DFT results

DFT (r2SCAN) run on Ga₂BAs₃ (112̄0) surface (P3m1, No. 156), 7.7 Å thick finished: E_surf = 0.55 J m-2
DFT (PBE) run on NiAl3 (Pnma), (010) surface, 11.1 Å film finished: nearest-neighbor distance averaged over all atoms = 2.416 Å, slab thickness between the outermost nuclei = 9.899 Å, closest atom–atom distance = 2.361 Å